DFT results

At the r2SCAN level, NaPt4Sb2 (space group R-3m, No. 166) shows an electronic density of states near the Fermi level (within about 0.2 eV) of 0.504 states/eV per atom. At the LDA level, a nanosheet of ordered HfSTe0.75Se0.25 (using the Ti4S4Te3Se cell parameters) shows an electronic density of states near the Fermi level (within about 0.2 eV) of 0.290 states/eV per atom.